Crystal, Symmetry, Case, Method, Strain normal to the (0001) plane [%]
rhombohedral ordered In1.5Al0.5Se3, No. 146, (0001)-plane biaxial strain: +1.5%, r2SCAN meta-GGA, -1.167
rhombohedral SrThBr6 (strontium thorium bromide), No. 148, (0001)-plane biaxial strain: +2%, r2SCAN meta-GGA, -1.622
rhombohedral BeZnS2 (beryllium zinc sulfide), No. 160, (0001)-plane biaxial strain: -0.8%, r2SCAN meta-GGA, 0.405
trigonal MgZn2S2Se, No. 156, (0001)-plane biaxial strain: -1%, DFT (PBEsol), 0.710
2H-NbS2, -, (0001)-plane biaxial strain: -1.2%, r²SCAN+D3(BJ), 0.421
SrNiTeO6, P312, +3.6% biaxial strain in the (0001) plane, r2SCAN meta-GGA, -3.272
rhombohedral ZrS2 (zirconium sulfide), No. 166, (0001)-plane biaxial strain: +1%, r²SCAN+D3(BJ), -0.532
rhombohedral ordered Mg0.5Zn0.5Se, No. 160, (0001)-plane biaxial strain: -3.6%, r2SCAN meta-GGA, 2.564
hexagonal La2GaAl2Ge (lanthanum gallium aluminum germanide), No. 187, (0001)-plane biaxial strain: +1%, r2SCAN meta-GGA, -0.732
rhombohedral Nb-Cr-Mo compound Nb2Cr3Mo, No. 166, (0001)-plane biaxial strain: -0.5%, r2SCAN meta-GGA, 0.581
trigonal TiMo3S2Se6, No. 156, (0001)-plane biaxial strain: -1.5%, r²SCAN+D3(BJ), 0.598
rhombohedral CdAlSbSe, No. 160, (0001)-plane biaxial strain: -2.4%, r2SCAN meta-GGA, 1.574
GaB2P3, P3m1, +0.8% biaxial strain in the (0001) plane, r2SCAN meta-GGA, -0.225
Cd2Zn3S2Te3, R3m, +1.6% biaxial strain in the (0001) plane, HSE06 hybrid DFT, -1.035
rhombohedral In5Ga2P5As2, No. 160, (0001)-plane biaxial strain: -1.5%, HSE06 hybrid DFT, 0.814
rhombohedral CuSc2O (copper scandium oxide), No. 160, (0001)-plane biaxial strain: +3%, r2SCAN meta-GGA, -2.409
rhombohedral ordered Ga0.5Al0.5P, No. 166, (0001)-plane biaxial strain: +3%, DFT (PBEsol), -1.046
rhombohedral Mg-Zn-Al compound Mg2Zn3Al, No. 166, (0001)-plane biaxial strain: -1.6%, r2SCAN meta-GGA, 1.792
trigonal AcHgO6I, No. 149, (0001)-plane biaxial strain: -1.5%, r2SCAN meta-GGA, 1.920
rhombohedral InGaZnO4 (indium gallium zinc oxide), No. 160, (0001)-plane biaxial strain: -2%, r2SCAN meta-GGA, 1.862
PbBrI, R-3m, +1% biaxial strain in the (0001) plane, HSE06+D3, -1.015
rhombohedral CdAlAsSe, No. 160, (0001)-plane biaxial strain: -2%, r2SCAN meta-GGA, 1.256
rhombohedral Al2O3 (aluminum oxide), No. 160, (0001)-plane biaxial strain: +3%, r2SCAN meta-GGA, -1.548
rhombohedral GaAlNP, No. 160, (0001)-plane biaxial strain: +1%, r2SCAN meta-GGA, -0.428
trigonal CsTiO6I, No. 149, (0001)-plane biaxial strain: -1%, r2SCAN meta-GGA, 0.657
trigonal ordered SnS0.5Se0.5Te, No. 156, (0001)-plane biaxial strain: +2%, r²SCAN+D3(BJ), -2.505
trigonal ordered Cd0.75Zn0.25S0.125Se0.875, No. 156, (0001)-plane biaxial strain: +1.5%, HSE06 hybrid DFT, -1.158
SnC, P3m1, +1.6% biaxial strain in the (0001) plane, r2SCAN meta-GGA, -0.545
rhombohedral HfSnPtSe6 (hafnium tin platinum selenide), No. 146, (0001)-plane biaxial strain: -2.4%, r²SCAN+D3(BJ), 2.255
trigonal SnSi5C6, No. 156, (0001)-plane biaxial strain: -2.4%, r2SCAN meta-GGA, 0.521
rhombohedral ordered Sn0.2Ge0.8Se0.8Te0.2, No. 160, (0001)-plane biaxial strain: -0.75%, r2SCAN meta-GGA, 1.376
trigonal CsLiGeF6, No. 149, (0001)-plane biaxial strain: -1.5%, HSE06 hybrid DFT, 0.926